Pd₅SnSe₂ in I4/mmm was studied in HSE06+D3(BJ), where its bulk elastic modulus equals 92 GPa.
Within HISS, WVC₂ in Pmm2 is found to have a bulk elastic modulus of 376 GPa.
Within PBEsol, SrCaLa₂Rh in P4/mmm is found to have a bulk elastic modulus of 35 GPa.
Within WC, NaAg₂TlCl₆ in R3 is found to have a bulk elastic modulus of 32 GPa.
Within PET-OMat-S (machine-learned potential), MgScPdNi in F-43m is found to have a bulk elastic modulus of 102 GPa.
VAuGa in P-62m was studied in PBEsol (remark: not the ground state), where its bulk elastic modulus equals 142 GPa.
Al₂B₂P₃As in P3m1 was studied in PBEsol, where its bulk elastic modulus equals 102 GPa.
LaPtN in P42/mmc was studied in MACE-MPA-0 (machine-learned potential), where its bulk elastic modulus equals 106 GPa.